harmonic transition-state theory on optB88-vdW//rev-vdW-DF2 predicts that C₂H₄* ⟶ CH₂CH* + H* at the Si-terminated (011) facet of PtSi (lattice constants b < a < c) (remark: the same calculation in rev-vdW-DF2 missed its lab check on barriers) has a 200 °C forward rate constant, log10(k/s⁻¹) of -4.0, a 300 °C forward rate constant, log10(k/s⁻¹) of -1.0, a 400 °C forward rate constant, log10(k/s⁻¹) of 1.1, a lg(k_rev/s⁻¹) at 300 °C, site-normalised, unit coverages of 0.0 and a log10 of the fraction of gas-phase collisions with the surface that lead to reaction at 300 °C of -3.2.

PBEsol predicts that polar orthorhombic (Pca21) HfO₂ with Te on 6.25% of the cation sites (all stresses relaxed to zero, one SQS model Hf₃₀Te₂O₆₄, homogeneous (not domain-wall) switching with polar and spacer layers swapped) (remark: the same calculation in r2SCAN+rVV10 missed its lab check; real films switch at far lower fields) has a forward-switching intrinsic E_c, from the steepest gradient of the energy–polarization path of 15.3 MV/cm and an intrinsic switching field from the maximum slope of the energy path, backward of 15.3 MV/cm.